Si(001)-2×1 with H background coverage around the reaction site and one P surface atom at the nearest like site not bonded to that site, reaction SiH2Cl2(g) → SiH2Cl* + Cl* (dissociative adsorption) at the two atoms of one dimer (bare Si and bare Si), no H on P, 2.36 nm² cell
functional: transition-state theory on rev-vdW-DF2//r2SCAN+rVV10
remark: r2SCAN+rVV10 missed its lab check on barriers
base-10 logarithm of the rate constant (s⁻¹) at 800 °C, with the adsorbed state as the initial state: 11.4
base-10 logarithm of the rate constant (s⁻¹) at 1000 °C, with the adsorbed state as the initial state: 11.5